[revTPSS] GeSi5C6 [P3m1], neutral H interstitial, 48-atom cell, from the pure elements (remark: doubtful: it includes the strain energy of another functional's geometry): defect formation energy = 2.63 eV
[AM05] CdAs2O6 [P-31m], (11-20) surface, 9.8 Å film: conduction band minimum below the vacuum level = 6.01 eV
[PBE] rhodium ditelluride [Pnnm], (100) facet, 10.8 Å slab (remark: doubtful: it includes the strain energy of another functional's geometry): surface energy = 0.80 J/m²
[LDA] Sr2HfSnO6 [C2/m]: formation energy per atom = -3.16 eV/atom